cubic CaTaO3 (Pm-3m) was studied in DFT (LDA), where its electronic DOS in a window of about ±0.2 eV centered on the Fermi energy equals 0.222 states/eV per atom. hexagonal NbTiN2 (P-6m2) was studied in DFT-PBE, where its electronic DOS in a window of about ±0.2 eV centered on the Fermi energy equals 0.489 states/eV per atom and its mean magnitude of the group velocity on the Fermi surface equals 3.478 10⁵ m/s.